1. Ga3AlAs4 (P-4m2), under +1% of biaxial strain in the (001) plane: PBEsol calculated maximum gap around the Fermi energy 0.537 eV, calculated HOMO-LUMO energy gap ΔE_HL 0.537 eV [experiment: Ga0.75Al0.25As (alloy, F-43m): band gap 1.81 eV (film, 300 K, direct, reflectivity)]